Calculated properties

compound, case, method, remark, "homogeneous-switching coercive field from the path's steepest slope, forward [MV/cm]", "Ec,int from the path's maximum slope, backward direction [MV/cm]"
polar orthorhombic (Pca21) ZrO2 with Y on 3.12% of the cation sites and Nb on 3.12% of the cation sites, "no applied stress, Zr30YNbO64 quasirandom supercell (one configuration), homogeneous reversal via polar-spacer layer interchange", r2SCAN, the same calculation in r2SCAN+rVV10 missed its lab check; another path to the same state is lower; real films switch at far lower fields, 12.3, 12.2
polar Pca2₁ phase of Hf0.5Zr0.5O2 with 6.25 cat.% Sc and compensating vacancies on 1.56% of O sites, "(001) layer under equibiaxial strain of -2%, one Hf15Zr15Sc2O63 special quasi-random cell, domain-wall-free polarization reversal through the tetragonal phase", LDA, the same calculation in r2SCAN+rVV10 missed its lab check; real films switch at far lower fields, 10.5, 10.2
wurtzite GaN with 4.17% Sc on the cation sublattice, "zero external stress, single Ga46Sc2N48 SQS cell, concerted ferroelectric switching via layered hexagonal geometry", r2SCAN+rVV10, this method missed its lab check; real films switch at far lower fields, 38.7, 38.6
"polar orthorhombic (Pca21) HfO2 with Y on 3.12% of the cation sites, Sc on 3.12% of the cation sites and compensating vacancies on 1.56% of the O sites", "stress-free, one quasi-random Hf30YScO63 cell, uniform polarization reversal with the polar and spacer layers swapping roles", r2SCAN+rVV10, this method missed its lab check; another path to the same state is lower; real films switch at far lower fields, 18.2, 15.3
wurtzite GaN with Lu on 16.7% of the cation sites, "(0001) film at +3% biaxial strain, one quasi-random Ga40Lu8N48 cell, uniform polarization reversal through the layered hexagonal structure", PBEsol, the same calculation in r2SCAN+rVV10 missed its lab check; real films switch at far lower fields, 24.9, 25.1
polar orthorhombic (Pca21) ZrO2 with Ti on 6.25% of the cation sites, "no applied stress, Zr30Ti2O64 quasirandom supercell (one configuration), homogeneous reversal via polar-spacer layer interchange", r2SCAN+rVV10, this method missed its lab check; another path to the same state is lower; real films switch at far lower fields, 13.3, 13.3
wurtzite AlN with 8.33% La on the cation sublattice, "Al44La4N48 SQS (one configuration), (0001) film strained biaxially by -2%, homogeneous +P to -P or reverse switching through the layered hexagonal structure", LDA, the same calculation in r2SCAN+rVV10 missed its lab check; real films switch at far lower fields, 48.0, 47.9
polar Pca2₁ phase of ZrO2 with 9.38 cat.% Ni and compensating vacancies on 4.69% of O sites, "0 GPa, one Zr29Ni3O61 quasirandom supercell, spatially uniform +P to −P switching, tetragonal pathway", r2SCAN, the same calculation in r2SCAN+rVV10 missed its lab check; probably an upper bound; real films switch at far lower fields, 5.7, 4.2
polar orthorhombic (Pca21) ZrO2 with Ti on 18.8% of the cation sites, "no applied stress, Zr26Ti6O64 quasirandom supercell (one configuration), homogeneous reversal via polar-spacer layer interchange", r2SCAN+rVV10, this method missed its lab check; another path to the same state is lower; real films switch at far lower fields, 7.8, 11.1
polar Pca2₁ phase of Hf0.5Zr0.5O2 with 6.25 cat.% La and compensating vacancies on 1.56% of O sites, "(111) film, 0% biaxial strain, Hf15Zr15La2O63 SQS cell, homogeneous polarization switching via Pbcm with O crossing the cation planes", LDA, the same calculation in r2SCAN+rVV10 missed its lab check; real films switch at far lower fields, 17.9, 16.7
polar orthorhombic (Pca21) ZrO2 with Ti on 6.25% of the cation sites, "(001) film at -2% biaxial strain, one quasi-random Zr30Ti2O64 cell, uniform polarization reversal through the tetragonal structure", r2SCAN, the same calculation in r2SCAN+rVV10 missed its lab check; real films switch at far lower fields, 9.1, 10.9
wurtzite GaN with 16.7% Nd on the cation sublattice, "zero external stress, single Ga40Nd8N48 SQS cell, concerted ferroelectric switching via layered hexagonal geometry", r2SCAN, the same calculation in r2SCAN+rVV10 missed its lab check; real films switch at far lower fields, 32.2, 31.9